According to r2SCAN meta-GGA, Cs2ZnOs(CN)6 (Fm-3m) has an electron effective mass of 4.20 m_0.
At the r²SCAN shifted to the HSE06 gap with spin–orbit coupling level, PbZnCl4 (I41/amd) shows a static refractive index n(0) of 1.93, an optical dielectric constant of 3.73, an optical constant n at 589 nm of 2.00, a birefringence Δn at long wavelengths of 0.010, a birefringence Δn at 589 nm of 0.003 and an Abbe number (ν_d) of 19.
At the r2SCAN meta-GGA level, Sc2FeZn (P4/mmm) shows an average Bader volume of Sc of 11.9 Å³, an average Bader volume of Fe of 23.2 Å³ and an average Bader volume of Zn of 23.8 Å³.
According to r²SCAN+U, Ag2NiTeO6 (P-1) has a bulk modulus of 107 GPa.
According to r2SCAN meta-GGA, Sc6Ni5Ga (Cmmm) has a DOS at E_F of 0.70 per eV per atom.
At the r2SCAN meta-GGA level, LiScS2 (R-3m) shows a m_h (∥ ab) of 0.65 m_0 and a m_h* (∥ c) of 1.3 m_0.
According to r2SCAN meta-GGA, ZrVP (P4/nmm) has a Fermi-level DOS projected onto Zr 4d orbitals (per eV per Zr atom) of 0.66, a Fermi-level DOS projected onto V 3d orbitals (per eV per V atom) of 0.93 and a Fermi-level DOS projected onto P 3p orbitals (per eV per P atom) of 0.096.
At the r2SCAN meta-GGA level, IrPt3Sn4 (P2/m) shows an interband ε_2 at 3 eV of 10 and an interband ε_2 at 5 eV of 10.
According to r²SCAN+U, FeTaO4 (C2/m) has an electron effective mass of 9.30 m_0.
At the r2SCAN meta-GGA level, Ti4Mo2Ga3C3 (C2/c) shows a molybdenum electric field gradient (V_zz) of 1.94 ×10²¹ V/m², an electric field gradient asymmetry η at the molybdenum nucleus of 0.53, a size of the Mo NMR quadrupolar coupling C_Q of 1.03 MHz and a highest Mo NQR frequency of 0.295 MHz.
According to HSE06 hybrid DFT, Hg3VO2F6 (C2/m) has a theoretical minimum direct energy gap of 2.69 eV and a theoretical band gap with SOC of 2.64 eV.
According to r²SCAN+rVV10, RbHoSeS (R3m) has a m_h (∥ ab) of 0.56 m_0 and a m_h* (∥ c) of 4.3 m_0.
According to r²SCAN+rVV10 shifted to the HSE06 gap, K2NaHoCl6 (P2_1/c) (remark: 4f levels left out) has a photon energy at which the direct absorption coefficient reaches 1 μm⁻¹ of 7.06 eV, a theoretical absorption onset relative to the band gap of 0.03 eV, a photon energy at which the direct absorption coefficient reaches 10 μm⁻¹ of 7.14 eV, an α at 589 nm (direct transitions only) of 0.00 per μm and an ideal solar cell efficiency for a 0.5 μm thick absorber with direct absorption only of 0.0 %.
According to r2SCAN meta-GGA, CaCuSiO4·H2O (P21/c) has a magnetization M of 0.0 Bohr magnetons per atom.
At the r²SCAN+rVV10 level, CH5ClN6 (P2_1/c) shows an average Bader volume of C of 5.2 Å³, an average Bader volume of H of 2.5 Å³, an average Bader volume of N of 13.1 Å³ and an average Bader volume of Cl of 35.5 Å³.
At the r2SCAN meta-GGA level, La2Mg15In2 (R-3m) shows a size of the In NMR quadrupolar coupling C_Q of 59.2 MHz and a highest In NQR frequency of 9.87 MHz.